r2SCAN+rVV10 on r2SCAN geometries predicts that (100) cleavage through a layer of substitutional Ta on Cu sites in Cu (space group Fm3̄m) (Γ_Ta = 3.92 nm⁻² (1 per 4 primitive 2D cells), cell charge q = 0, cleaved between atomic planes spaced by 1.79 Å) (remark: not checked against measurements) has a relaxed work of separation W_sep (both surfaces combined) of 4.36 J m-2.